| Compound | System | Theory | Remark | Result |
|---|---|---|---|---|
| free-standing (100) slab of polar orthorhombic (Pca21) ZrO$_2$ with 2 cation layers | polar direction c, at the film's own equilibrium in-plane lattice, areas of the bulk-truncated cell, no surface passivation | r2SCAN+rVV10 | not checked against measurements; the film left that phase as it relaxed, and what it became depends on the search | distance between cation planes 1 and 2, counting inward from the surface (average of top and bottom faces) 2.413 Å |
| substrate-free HfO$_2$ film 10 cation layers thick, cut parallel to the (100) plane of the tetragonal P42/nmc crystal | Miller indices referred to a 3.6 × 3.6 × 5.2 Å cell, clean surface | r2SCAN+rVV10 | not checked against measurements; it may have no barrier to the lower form; only metastable | distance between cation planes 1 and 2, counting inward from the surface (average of top and bottom faces) 1.507 Å; distance between cation planes 2 and 3, counting inward from the surface (average of top and bottom faces) 1.941 Å; distance between cation planes 3 and 4, counting inward from the surface (average of top and bottom faces) 1.743 Å; distance between cation planes 4 and 5, counting inward from the surface (average of top and bottom faces) 1.800 Å; distance between cation planes 5 and 6, counting inward from the surface (average of top and bottom faces) 1.780 Å |
| antipolar o-Hf$_{0.5}$Zr$_{0.5}$O$_2$ (211) film (Pbca, freestanding, 3 cation layers thick) | indices in the a, b, c = 10.0, 5.2, 5.1 Å setting, Hf/Zr alternating plane by plane, adsorbate-free | r2SCAN+rVV10 | not checked against measurements | distance between cation planes 1 and 2, counting inward from the surface (average of top and bottom faces) 2.958 Å |